Computed values

We ran HSE06 ΔSCF on r2SCAN+rVV10 geometries on a surface Hf atom (bonded to 6 O, and to F of the adsorbate; 1.2 Å below the adsorbate-free surface's top heavy atom) beside reacted MoF6 (split into F4Mo (on Hf and O) and 2 × F (on Hf)) on bare m-HfO2(001) surface (0.95 nm⁻² coverage) (remark: its lab check passed, but had no case like this; the surface is metastable, as it has a lower form; its calibration, in a metal, may not carry over; other products may be lower; less sure for a transition metal in a compound) and found that its Hf 4f7/2 BE (vs. E_vac of the adsorbate-free surface, one-point calibration to experiment) is 22.54 eV.